DFT results

Q: What does TASK give for an O vacancy with added H near the interface of amorphous Al2O3 on bixbyite In2O3(001) (0.1 Å into the amorphous Al2O3 from interface 1) (remark: one site in one model; a metastable level in HSE06; the passivant doesn't stay bonded at the defect; the same calculation in HSE06 missed its lab check)?
A: The thermodynamic charge transition level ε(+3/+2) above the valence-band maximum of bixbyite In2O3 is 2.08 eV and the thermodynamic charge transition level ε(+2/+1) above the valence-band maximum of bixbyite In2O3 is 1.85 eV.